Crystal, Space group, Case, Functional, Remark, Result
PtCuPS2, Cmc21, -, hybrid DFT (HSE06), -, calculated widest gap in the density of states around E_F 0.813 eV; calculated highest occupied to lowest unoccupied eigenvalue gap 0.813 eV
orthorhombic Ge2Si3, "Imma, #74", "gallium atom occupying a silicon lattice site (site 1 of 3), 8.33% Ga", hybrid DFT (HSE06), -, calculated widest gap in the density of states around E_F 0.616 eV; calculated highest occupied to lowest unoccupied eigenvalue gap 0.000 eV
monoclinic Mn2SCl2, "C2/m, #12", "chromium atom occupying a manganese lattice site, 1 in 12", DD-r2SCANH, doubtful, calculated widest gap in the density of states around E_F 2.901 eV
Cs2GeI4, I4/mmm, "neutral I vacancy (next to 1 Ge), 35-atom cell", DFT (PBEsol), -, calculated widest gap in the density of states around E_F 1.005 eV; calculated highest occupied to lowest unoccupied eigenvalue gap 0.000 eV